Calculated properties

Within r²SCAN, CoCuAl in F-43m is found to have a length of lattice vector a of 5.480 angstrom.

Within r²SCAN, Ag substituting for Sr in SrCa2WN4 in Pmn21 (1 in 4) is found to have a length of lattice vector a of 7.715 angstrom, a unit cell dimension b of 6.357 angstrom, a unit cell dimension c of 5.608 angstrom, an average distance from the dopant site to its 5 nearest neighbors of 2.585 angstrom and a relative change in mean atomic volume of -1.854 %.

NiPt₄RuSi₄ in Pm, No. 6 was studied in r²SCAN, where its length of lattice vector a equals 3.191 angstrom, its unit cell dimension b equals 7.343 angstrom, its unit cell dimension c equals 6.296 angstrom, its crystal density equals 12.24 g/cc, its average nearest-neighbour interatomic distance equals 2.436 angstrom and its average distance from Ru to its 9 nearest neighbors equals 2.594 angstrom.

Within r²SCAN, GaAl₂₃Cu₄Ti₄ in Fmmm, No. 69 is found to have a length of lattice vector a of 10.88 angstrom, a unit cell dimension b of 11.09 angstrom and a unit cell dimension c of 16.22 angstrom.

Within r²SCAN, NiRu₂Mo in P4/mmm, No. 123 is found to have a length of lattice vector a of 3.810 angstrom and a unit cell dimension c of 3.644 angstrom.

Within r²SCAN, the point defect Mg_{Ca} in Cu₂CaO₄ in I4₁/a, No. 88 (on 1 of 4 sublattice sites) is found to have a length of lattice vector a of 5.629 angstrom, a unit cell dimension c of 9.398 angstrom, an average distance from the dopant site to its 8 nearest neighbors of 2.304 angstrom and a relative change in mean atomic volume of -3.318 %.

Within r²SCAN, NiLaGe in P4/nmm, No. 129 is found to have a length of lattice vector a of 4.272 angstrom and a unit cell dimension c of 6.881 angstrom.

The point defect As_{S} (site 2 of 7) in Sn₃TiS₇Te in P3m1, No. 156 (on 1 of 21 sublattice sites) was studied in r2SCAN+D3(BJ), where its length of lattice vector a equals 3.654 angstrom, its unit cell dimension c equals 23.98 angstrom, its average distance from the dopant site to its 3 nearest neighbors equals 2.661 angstrom and its relative change in mean atomic volume equals -0.265 %.